{"compound": "rhombohedral Sb", "space_group": "R-3m", "method": "DFT-PBE", "frequency of the lowest Γ-point optical mode (negative values denote imaginary frequencies) [cm⁻¹]": 111.5}
{"compound": "K2HgTiTe4", "space_group": "I-42m", "method": "MACE-MPA-0+D3(BJ) (machine-learned potential)", "frequency of the lowest Γ-point optical mode (negative values denote imaginary frequencies) [cm⁻¹]": 24.03}
{"compound": "HfNb3Si2C6", "space_group": "P3m1", "method": "PET-OMAD-S (machine-learned potential)", "frequency of the lowest Γ-point optical mode (negative values denote imaginary frequencies) [cm⁻¹]": 36.50}
{"compound": "scheelite-type CaSeO4", "method": "DFT-PBE", "frequency of the lowest Γ-point optical mode (negative values denote imaginary frequencies) [cm⁻¹]": 136.7, "direction-averaged optical dielectric constant": 3.312, "isotropically averaged refractive index n(λ → ∞)": 1.820, "ne − no": -0.030}
{"compound": "Sc4YN5", "space_group": "I4/mmm", "method": "DFT-PBE", "remark": "doubtful", "frequency of the lowest Γ-point optical mode (negative values denote imaginary frequencies) [cm⁻¹]": 93.95}
{"compound": "AgZn2GaS4", "space_group": "Pmn2_1", "method": "PET-OMAD-S (machine-learned potential)", "frequency of the lowest Γ-point optical mode (negative values denote imaginary frequencies) [cm⁻¹]": 45.21}
{"compound": "Co3RuGeSi3", "space_group": "R3", "method": "MACE-MPA-0 (machine-learned potential)", "frequency of the lowest Γ-point optical mode (negative values denote imaginary frequencies) [cm⁻¹]": 140.1}
{"compound": "ordered GaP0.5As0.5", "space_group": "P3m1", "system": "P = 1.5 GPa", "method": "DFT-PBE", "frequency of the lowest Γ-point optical mode (negative values denote imaginary frequencies) [cm⁻¹]": 62.78}
{"compound": "Cu2InGaO4", "space_group": "C2/m", "system": "at 5 GPa", "method": "DFT-r2SCAN", "frequency of the lowest Γ-point optical mode (negative values denote imaginary frequencies) [cm⁻¹]": 99.11}
{"compound": "LiBiO3", "space_group": "R-3", "method": "DFT-PBEsol", "frequency of the lowest Γ-point optical mode (negative values denote imaginary frequencies) [cm⁻¹]": 87.81, "direction-averaged optical dielectric constant": 5.014, "isotropically averaged refractive index n(λ → ∞)": 2.239}
{"compound": "Li2CuSb", "space_group": "F-43m", "system": "(001) plane strained biaxially by +1%", "method": "revPBE", "frequency of the lowest Γ-point optical mode (negative values denote imaginary frequencies) [cm⁻¹]": 110.5}
{"compound": "ordered InTe0.5Se0.5", "space_group": "R3m", "method": "PBE+D3(BJ)", "frequency of the lowest Γ-point optical mode (negative values denote imaginary frequencies) [cm⁻¹]": 35.40}
{"compound": "ordered Sn0.5Si0.5O2", "space_group": "Pmma", "method": "rigid-ion Morse (force field)", "frequency of the lowest Γ-point optical mode (negative values denote imaginary frequencies) [cm⁻¹]": -85.72}
{"compound": "TaV2N3", "space_group": "Cm", "method": "MACE-MPA-0 (machine-learned potential)", "frequency of the lowest Γ-point optical mode (negative values denote imaginary frequencies) [cm⁻¹]": 136.9}
{"compound": "MgGeSi2O6", "space_group": "R3", "method": "MACE-MPA-0 (machine-learned potential)", "remark": "doubtful: it relaxed to a cell whose proportions differ from the given one's by over 8%", "frequency of the lowest Γ-point optical mode (negative values denote imaginary frequencies) [cm⁻¹]": 159.7}
{"compound": "PtCu4", "space_group": "R-3m", "method": "PET-OMat-S (machine-learned potential)", "frequency of the lowest Γ-point optical mode (negative values denote imaginary frequencies) [cm⁻¹]": 54.45}